DFT results

According to PET-OMAD-S (machine-learned potential), YPdAs (No. 62) has a lowest zone-center optical phonon frequency (negative if imaginary) of 75.27 cm^-1.